Task: estimate the r²SCAN result for In3Se4 [P-3m1, No. 164].
Answer: shear modulus 11 GPa and Young's modulus 29 GPa